Computed values

InBiS2 (P21/m), (010) surface, 11.1 Å film | hybrid DFT (HSE06) | VBM depth below vacuum: 5.43 eV
Hf5S3Se5Te2 (P3m1), bromine at the selenium position (site 2 of 5), 1 out of 15 | TM | density of states N(E) averaged over approximately EF ± 0.4 eV: 0.239 states/eV per atom
Rh6CoPt2 intermetallic, thin (100)-oriented layer, approximately 11 Å thick, indexed in the ordered unit cell, with Ir on the outermost Rh sites | HISS | largest local magnetic moment (spin contribution): 2.502 Bohr magnetons
yttrium tantalum niobium silicide (Y2TaNbSi2) (P-4m2) | r²SCAN-L | density of states N(E) averaged over approximately EF ± 0.4 eV: 0.759 states/eV per atom
Co3Pt intermetallic (I4/mmm), (100) surface, 5.4 Å thick layer | MACE-MPA-0 (machine-learned potential) | γ_surf: 2.31 J/m^2
PdAg3 (Pmmn), (100) surface, 4.7 Å film | TASK | density of states N(E) averaged over approximately EF ± 0.2 eV: 0.318 states/eV per atom
A-type Y2O3, arsenic at the oxygen position (4-fold site), 3.7% As doping | hybrid DFT (HSE06) | calculated max. energy gap near EF: 3.191 eV | calculated electronic gap between occupied and empty levels: 0.458 eV | total spin magnetic moment of the cell: 1 Bohr magnetons | largest local magnetic moment (spin contribution): 0.339 Bohr magnetons; vs experiment: undoped Y2O3 (Ia-3): band gap = 5.6 eV (approximate value)
Bi2AsSe (R-3m), (10-10) surface, 10.6 Å thick layer | hybrid DFT (HSE06) | electron work function: 4.15 eV
lanthanum bismuth sulfide (La2BiS) (R-3m), (11-20) surface, 10.9 Å thick layer | DFT-PBEsol | γ_surf: 0.92 J/m^2
MgO8Cl2 (P21/c), sulfur at the chlorine position, 1 out of 8 | HSEsol | calculated max. energy gap near EF: 5.717 eV | calculated electronic gap between occupied and empty levels: 2.446 eV | total spin magnetic moment of the cell: 1 Bohr magnetons | largest local magnetic moment (spin contribution): 0.537 Bohr magnetons
LiAgAl2S4 (I-4) | rSCAN | formation enthalpy: -1.22 eV atom⁻¹
Sc2AlSi2 (P4/mbm), (100) surface, 16.4 Å film | DFT-PBEsol | density of states N(E) averaged over approximately EF ± 0.2 eV: 0.468 states/eV per atom
thallium palladium fluoride (TlPdF3) (Pm-3m), neutral native fluorine interstitial, 40-atom supercell | HSEsol | density of states N(E) averaged over approximately EF ± 0.4 eV: 0.201 states/eV per atom
Mg2Sn2GeO8 (C2) | rigid-ion Morse (force field) | bulk modulus: 130 GPa
palladium germanide (Pd4Ge) (Cmmm), (100) surface, 8.0 Å thick layer | DFT (r2SCAN) | mean NN distance: 2.458 Å | film thickness measured between the outermost atomic centers: 6.020 Å | minimum distance between any two atoms: 2.428 Å
palladium platinum nickel germanide (PdPt2NiGe2) (P3m1), (11-20) surface, 6.0 Å thick layer | HISS | density of states N(E) averaged over approximately EF ± 0.2 eV: 0.443 states/eV per atom
Zn3SiGe2P6 (C2) | MACE-MPA-0 (machine-learned potential) | isotropic shear modulus μ (Hill approximation): 35.30 GPa | aggregate Young's modulus Y (VRH): 91.71 GPa | ω_max(Γ) of the simulation cell: 401.5 cm^-1 | ΔH_mix relative to ZnGeP2 (P-4m2) and ZnSiP2 (P-4m2): -3.130 meV atom⁻¹ | VRH Poisson's ratio: 0.299 | aggregate compressional wave velocity VP: 5.701 km s⁻¹
NiAu2CuSn2 (Immm), (001) surface, 12.7 Å film | DFT (r2SCAN) | mean NN distance: 2.670 Å | film thickness measured between the outermost atomic centers: 10.27 Å | minimum distance between any two atoms: 2.605 Å
HfZrSSe3 (Cm) | HSE06+D3 | calculated Eg^dir: 1.228 eV
RuCo2CuAl4 intermetallic (P4/mmm), gold at the cobalt position (site 1 of 2), 1 out of 8 | DFT (r2SCAN) | lattice parameter a: 4.155 Å | c-axis length: 5.786 Å | mean dopant–neighbour distance over the 8 closest atoms: 2.624 Å | change in average atomic volume: 2.334 %
lutetium cobalt boride (LuCo3B2) (P6/mmm), scandium at the lutetium position, 1 out of 6 | r²SCAN+SOC | density of states N(E) averaged over approximately EF ± 0.4 eV: 0.559 states/eV per atom
ScAu4 intermetallic (I4/m), (001) surface, 6.0 Å thick layer | r²SCAN+SOC (remark: doubtful) | density of states N(E) averaged over approximately EF ± 0.2 eV: 0.376 states/eV per atom
Hf3TiPt6 intermetallic (Amm2) | DFT (r2SCAN) | average volume per atom: 17.1 Å^3/atom
iron carbide (Fe3C) (R-3c), nitrogen at the carbon position, 1 out of 8 | DFT (r2SCAN) | density of states N(E) averaged over approximately EF ± 0.4 eV: 0.592 states/eV per atom | spin polarization P close to the Fermi level: -55.76 % | total spin magnetic moment of the cell: 53.61 Bohr magnetons | largest local magnetic moment (spin contribution): 2.345 Bohr magnetons
ScRuGa3 intermetallic (Pm-3m) | PBEsol+DMFT | maximum dynamically screened moment of a d shell in the paramagnetic state: 0.055 Bohr magnetons | maximum instantaneous local moment of a d shell: 1.456 Bohr magnetons
Ti3V2C5 (C2/m), neutral C vacancy (site 2 of 3), 30-atom cell, from the pure elements | DFT-PBEsol | energy of formation: 0.08 eV
FeCo2Ni2 (R3m) | MEAM (force field) | frequency of the lowest Γ-point optical mode (negative values denote imaginary frequencies): 85.12 cm^-1
Hf2Pd9Sn intermetallic (P4/mmm), neutral hafnium antisite on the palladium site (site 4 of 4), vs. pure elements, 24 atoms/cell | hybrid DFT (HSE06) (remark: doubtful: it includes the strain energy of another functional's geometry) | energy of formation: 1.36 eV
nickel gold antimonide (NiAu2Sb6) (P-31m), neutral native antimony interstitial, 27-atom supercell | DFT (r2SCAN) | max. displacement of host atoms: 0.146 Å
magnesium zinc oxide (Mg2ZnO3) (Cmmm) | SOGGA | calculated max. energy gap near EF: 2.053 eV | calculated electronic gap between occupied and empty levels: 2.053 eV
SrCaMgP2 (Cmc21), (010) surface, 8.2 Å film | DFT (r2SCAN) | calculated Eg^dir: 1.272 eV
YCo4Al intermetallic (P-6m2), nickel at the cobalt position (6-fold site), 1 out of 24 | DFT (r2SCAN) | lattice parameter a: 5.030 Å | c-axis length: 3.903 Å | mean dopant–neighbour distance over the 6 closest atoms: 2.431 Å | change in average atomic volume: -0.076 %